DFT results

Formula  Case  Functional  Remark  Segregation energy from a substitutional site in bulk TiSi2 (negative if bound) (most stable site) [eV]
C54 TiSi2 with C substituted on Si sites at the (113) twin boundary  A = 0.72 nm² per solute, unit cell set with c > b > a  DFT-PBEsol  not checked against measurements; the solute relaxes over 1 Å off that site  -1.90